Calculated properties

## Sc3IrCu2Al3 [P-62m]
r2SCAN results
permittivity at 633 nm (ε1): -1.2
permittivity at 633 nm (ε2): 17

## La2NiPd3As4 [P-4m2]
r2SCAN results
permittivity at 633 nm (ε1): 3.2
permittivity at 633 nm (ε2): 13

## MgNi3B [Pm-3m]
r2SCAN results
permittivity at 633 nm (ε1): -8.2
permittivity at 633 nm (ε2): 16

## NiMnTe [F-43m]
r2SCAN results
permittivity at 633 nm (ε1): 18
permittivity at 633 nm (ε2): 12

## SrScPt2 [R-3m]
r2SCAN results
permittivity at 633 nm (ε1): 3.5
permittivity at 633 nm (ε2): 20

## MgZr3N4 [I4/mmm]
r2SCAN results
permittivity at 633 nm (ε1): -4.6
permittivity at 633 nm (ε2): 5.8

## Ta6WMo5 [Immm]
r2SCAN results
permittivity at 633 nm (ε1): -2.9
permittivity at 633 nm (ε2): 16

## Fe2TiAl [P4/mmm]
r2SCAN results
permittivity at 633 nm (ε1): 4.7
permittivity at 633 nm (ε2): 19

## BiSc4TeSe2 [P2/m]
r2SCAN results
permittivity at 633 nm (ε1): 1.9
permittivity at 633 nm (ε2): 8.7

## BaAu2In2 [I4/mmm]
r2SCAN results
permittivity at 633 nm (ε1): -10
permittivity at 633 nm (ε2): 16

## La6CoIn [C2/m]
r2SCAN results
permittivity at 633 nm (ε1): -8.0
permittivity at 633 nm (ε2): 20

## Mg5Rh2AgBi2 [P4/mbm]
r2SCAN results
permittivity at 633 nm (ε1): -11
permittivity at 633 nm (ε2): 19

## Zr3Ir2CuZn2Al [Amm2]
r2SCAN results
permittivity at 633 nm (ε1): 0.01
permittivity at 633 nm (ε2): 24

## Zr2AlC MAX phase
r2SCAN results
permittivity at 633 nm (ε1): 2.4
permittivity at 633 nm (ε2): 14

## HfTi2Ru3 [P4/mmm]
r2SCAN results
permittivity at 633 nm (ε1): 21
permittivity at 633 nm (ε2): 34

## AuCu3-type YPt3
r2SCAN results
permittivity at 633 nm (ε1): 21
permittivity at 633 nm (ε2): 20